First-principles data

Hf3ZrN in Pm / r²SCAN / net magnetic moment 0.0 μB per atom
CdAsP in I2_12_12_1, orthorhombic / r²SCAN+rVV10 / net magnetic moment 0.0 μB per atom
Ba2CuF6 in Cmce / PBE0 (remark: the magnetic order is undecided) / net magnetic moment 0.1 μB per atom
Na4FeAl3O8 in P1 / r²SCAN (remark: the magnetic order is undecided) / net magnetic moment 0.3 μB per atom
BiInS3 in P21/m / r²SCAN+rVV10 / net magnetic moment 0.0 μB per atom
Mn3Co4Ga in R-3m / r²SCAN / net magnetic moment 0.0 μB per atom
Fe3Co4Ge2 in P-3m1, trigonal / r²SCAN / net magnetic moment 1.6 μB per atom
ScMnRh2 in P4/mmm / r²SCAN / net magnetic moment 1.1 μB per atom
copper(II) hexafluoroantimonate in P-1, triclinic / r²SCAN+rVV10 (remark: the magnetic order is undecided) / net magnetic moment 0.1 μB per atom
GaAlSeS2 in Cmc21 / HSE06+D3 / net magnetic moment 0.0 μB per atom
LiSiBO4 in I-4, tetragonal / r²SCAN+rVV10 / net magnetic moment 0.0 μB per atom
YSc3O6 in P2_1/m, monoclinic / r²SCAN / net magnetic moment 0.0 μB per atom
Li4MnFe3(BO3)4 in P1, triclinic / r²SCAN / net magnetic moment 0.0 μB per atom
Na2CoGaO4 in P2_1, monoclinic / HSE / net magnetic moment 0.0 μB per atom
weberite calcium pyroantimonate / r²SCAN / net magnetic moment 0.0 μB per atom
CaPtSi3 in I4mm, tetragonal / r²SCAN / net magnetic moment 0.0 μB per atom
iron monoxide in P-1, triclinic / r²SCAN / net magnetic moment 0.0 μB per atom
Sc(CH3PO3)F·H2O in P2_12_12_1, orthorhombic / r²SCAN / net magnetic moment 0.0 μB per atom
ferroelectric LiTaO3 in R3c / r²SCAN+U / net magnetic moment 0.0 μB per atom
Sc3AsS2 in Immm, orthorhombic / r²SCAN / net magnetic moment 0.0 μB per atom
AcIr in Cmcm, orthorhombic / r²SCAN / net magnetic moment 0.0 μB per atom
Nb2Cr2C3 in P4/mmm, tetragonal / GGA-PBEsol / net magnetic moment 0.0 μB per atom
BaCaP4O12 in P2_1/c, monoclinic / r²SCAN+rVV10 / net magnetic moment 0.0 μB per atom
Zr2TiN2 in C2/m, monoclinic / r²SCAN / net magnetic moment 0.0 μB per atom
Ba3P6O6N8 in P-3, trigonal / r²SCAN / net magnetic moment 0.0 μB per atom
Na6CeO5 in Cmcm, orthorhombic / r²SCAN / net magnetic moment 0.0 μB per atom
FeB-type LaCu / r²SCAN / net magnetic moment 0.0 μB per atom
Na4CuO3 in Cc / r²SCAN+U (remark: the magnetic order is undecided) / net magnetic moment 0.1 μB per atom
Li3Ca2SbO6 in C2/m, monoclinic / r²SCAN / net magnetic moment 0.0 μB per atom
Ga2Se3 in R-3c / r²SCAN / net magnetic moment 0.0 μB per atom
BiInTe in P3m1, trigonal / r²SCAN+rVV10 / net magnetic moment 0.0 μB per atom
CoPt4 in I4/mmm / r²SCAN / net magnetic moment 0.7 μB per atom